compound; symmetry; method; average nearest-neighbor distance around Co (CN = 12) [angstrom]
Co₈Nb₃; C2/m, monoclinic; DFT-PBE; 2.599